## boron monoarsenide (BAs) (space group F-43m), interstitial O at the core of the 90° Shockley partial dislocation with As core atoms, Burgers vector 1/6⟨112⟩, line along ⟨110⟩, glide plane (111), core structure: glide set, with the double-period reconstruction, one defect per 13.5 Å of line
r²SCAN results
distance from O to its nearest atom (at the core, charge -2): 1.41 Å
Löwdin charge of O (at the core, charge -2): -0.60 e
distance of its best site from the core's centre (charge -2): 2.3 Å
excess Voronoi volume of its best site in the clean core (charge -2): 6.2 %

## carborundum (SiC) (space group P6_3mc), interstitial O at the core of the basal 90° Shockley partial dislocation with C core atoms, 4H polytype, Burgers vector 1/3⟨1-100⟩, line along ⟨11-20⟩, glide plane (0001), core structure: glide set, with the single-period reconstruction, one defect per 12.3 Å of line
r²SCAN results
distance from O to its nearest atom (in the bulk, charge 0): 1.41 Å
Löwdin charge of O (in the bulk, charge 0): -0.57 e
relaxation volume (in the bulk, charge 0): 10.0 Å³